DFT results

With r2SCAN meta-GGA, we obtain for a Ga atom (bonded to 4 O at 1.83 to 1.86 Å) (the highest in coupling of 3 such) in amorphous ternary oxide containing indium and gallium in a mole ratio of 1 to 5 (non-defective cell, melt-quench realization 3) (remark: such values missed their lab check; a learned potential made the glass) a quadrupole coupling C_Q of ⁷¹Ga of 13.9 MHz and a field-gradient asymmetry η of 0.38.
Calculations on an O atom (bonded to 2 In and 1 Zn; to 2 In and 2 Zn without the defect; 3.45 Å from the defect) at an O vacancy (charge +2; the missing O was bonded to 3 In; nearest metals In at 2.1 Å, In at 2.5 Å, In at 2.8 Å, Zn at 3.0 Å and Zn at 3.3 Å) in amorphous ternary oxide containing indium and zinc in a mole ratio of 2 to 1 with HSE06 on r2SCAN geometries (remark: such values missed their lab check; a learned potential made the glass; includes a lasting rearrangement of the glass) yield a quadrupole coupling C_Q of ¹⁷O of 5.09 MHz.
With DFT (PBEsol), we obtain for the band of the symmetric N-H stretch of weakly hydrogen-bonded NH2 bonded to Si (one mode per cell) at the reacting site after the step N-H* + Hf(NEtMe)4 → N-Hf(NEtMe)3* + HNEtMe on (0001) face of beta-Si3N4 carrying 6.0 NH2 sites and 6.0 NH sites per nm² (1.5 nm² supercell) (remark: not checked against measurements; the product may have lower forms) an infrared intensity (per cell, field normal to the surface) of 5.6 km/mol.
Calculations on the Ti-Hf pair (Ti_Al–Hf_Al) in aluminum nitride (charge +1, spin 1/2, about Cs symmetry, nucleus: Al with 4 N at 1.87 to 1.90 Å, 3.17 Å from the atom with the most spin, mean of 2 alike) with PBEsol on HSE06 geometries yield a quadrupole coupling eQVzz/h of ²⁷Al of 1.98 MHz and a net spin on the atom (in its Voronoi cell) of 0.004 electrons.
With r2SCAN meta-GGA, we obtain for interstitial F in amorphous In2O3 (at a site where it rests at charge -1 as a fluoride ion, with F bonded to In at 2.17 Å, In at 2.19 Å, In at 2.59 Å, Fermi level at the conduction band minimum, against ½F2) (remark: a learned potential made the glass; not checked against measurements; one site in one model) a formation energy (charge -1) of -2.67 eV.
Calculations on polar orthorhombic (Pca21) ZrO2 with Ba on 6.25% of the cation sites and Ta on 12.5% of the cation sites (stress-free, one quasi-random Zr26Ta4Ba2O64 cell, uniform polarization reversal through the tetragonal structure) with HSE06 on r2SCAN+rVV10 geometries yield a computed band gap (at the transition state) of 4.89 eV.
Calculations on an O atom (bonded to 3 In and 1 Ga; 2.35 Å from the defect) at an O vacancy holding two H (charge +2; as one H on metal and a hydroxyl; the missing O was bonded to 1 In and 2 Ga; nearest metals Ga at 2.0 Å, Ga at 2.1 Å, In at 2.4 Å, In at 3.0 Å and Ga at 3.7 Å) in amorphous In-Ga oxide (In:Ga = 2:1) with r2SCAN meta-GGA (remark: such values missed their lab check; a learned potential made the glass) yield a quadrupole coupling C_Q of ¹⁷O of 3.48 MHz and a field-gradient asymmetry η of 0.82.
With DFT (PBEsol), we obtain for a lone aluminum adatom at an A step on Al(111) whose edge has bismuth in every second site (remark: the same calculation in r2SCAN+rVV10 missed its lab check on barriers; the adatom is metastable, as it's lower once it enters or rearranges the surface; the added element's arrangement is assumed) a hopping barrier on the upper terrace of 0.057 eV, a hopping barrier along the step's foot of 0.211 eV, a barrier for descending the step by a hop, from its upper edge of 0.575 eV, a Ehrlich-Schwoebel barrier by a hop (descent saddle less terrace saddle) of 0.634 eV, a barrier for descending the step by exchange, from its upper edge of 0.050 eV and a Ehrlich-Schwoebel barrier by exchange (descent saddle less terrace saddle) of 0.110 eV.
Calculations on a Zn atom (bonded to 4 O at 1.94 to 2.08 Å) in amorphous oxide with a metal composition of In:Ga:Zn = 3:2:1 (non-defective cell, melt-quench realization 5) with r2SCAN meta-GGA (remark: such values missed their lab check; a learned potential made the glass) yield a quadrupole coupling C_Q of ⁶⁷Zn of 21.6 MHz and a field-gradient asymmetry η of 0.41.
Calculations on the reaction Nb-O + HBr → Nb-Br + H-O of one molecule with one Nb-O bond in amorphous Nb2O5 (at one 3.39 Å bond picked for a low transition state, with the attacked Nb bonded to 5 O, and the leaving O to 2 Nb at angles of 113° and 134° to the bond) with r2SCAN+rVV10 (remark: this method missed its lab check on reaction energies; a learned potential made the glass; other bonds change too; the search is unsure in glasses with a metal; the molecule falls apart with no barrier; the attacked bond doesn't fully break; counted from a lower form of the glass) yield a free energy of reaction (each gas at 1 bar, 25 °C) of -0.39 eV, a free energy of reaction (each gas at 1 bar, 400 °C) of 0.19 eV and a free energy of reaction (each gas at 1 bar, 900 °C) of 0.94 eV.
With HSE06 on r2SCAN geometries, we obtain for an In atom (bonded to 4 O; to 6 O without the defect; 3.38 Å from the defect) at an O vacancy holding one H (charge +1; as H on metal; the missing O was bonded to 1 In and 2 Ga; nearest metals Ga at 1.8 Å, Ga at 2.2 Å, In at 3.3 Å, In at 3.4 Å and Ga at 3.5 Å) in amorphous oxide with a metal composition of In:Ga:Zn = 1:2:1 (remark: such values missed their lab check, which had only other elements; a learned potential made the glass) a quadrupole coupling C_Q of ¹¹⁵In of -311 MHz.
Calculations on a C atom (bonded to 2 H, O and C; one of 2 alike) of intact adsorbed ethylene glycol on bare Cu(111) (coverage 1.14 per nm²) with RPBE ΔSCF on r2SCAN+rVV10 geometries (remark: not checked against measurements) yield a core-level C 1s binding-energy shift (relative to C bonded to 2 H, O and C in gaseous glycol, a mean over 2 such atoms, after adding the adsorbate-free surface's work function) of -1.58 eV.
Calculations on a Si-site vacancy close to the SiO2/4H-SiC interface, model 4 with SiO2 on both polar faces (C-coordinated site (CN = 4) in 4H-SiC, d = 6.4 Å from interface 2, (000-1) C face in contact with SiO2) with r2SCAN meta-GGA (remark: one site in one model; one charge is only metastable; the same calculation in HSE06 missed its lab check) yield a transition level above valence band of 4H-SiC (-3/-4) of 2.90 eV.
With r2SCAN meta-GGA, we obtain for missing O atom with N added, near the boundary of amorphous Al2O3 on amorphous InGaZnO4 (in the amorphous InGaZnO4, 1.5 Å away from interface 1) (remark: one site in one model; the glass itself may hold the carrier; the defect moves or rebonds away from this site; the same calculation in HSE06 missed its lab check) a transition level above valence band of amorphous InGaZnO4 (+4/+1) of 1.01 eV.
Calculations on amorphous Cu50Ta50 with one Ta atom replaced by La (mean across local environments, one per site) with PBEsol on r2SCAN geometries (remark: not checked against measurements; a learned potential made the glass; only 2 sites gave a value) yield a substitution energy (against bulk La and bulk Ta) of 1.65 eV.
With r2SCAN meta-GGA, we obtain for cleavage through a sheet of interstitial He in the (100) plane of Mo in Im-3m (2.52 He per nm² or 1 per 4 primitive cells of the plane, neutral cell, cut between atomic planes 1.58 Å apart) (remark: not checked against measurements; r2SCAN probably overstates the clean faces' magnetism) a change in the rigid work of separation per He atom (from the pure crystal's) of -4.65 eV, a peak traction (in rigid separation) of 31.4 GPa and a relative change in the peak traction (from the pure crystal's) of -26.7 %.